First-principles data

At the GGA-PBE level, Ti3Al8 [C2/m] shows an average bond length from Ti to its 12 closest atoms of 2.841 Å.